With r2SCAN, we obtain for ThAg2 [P6/mmm] a ρ(300 K) of 21 micro-ohm cm.
With r²SCAN+rVV10, we obtain for InAl3As4 [P-43m] a theoretical band gap of 1.8 eV.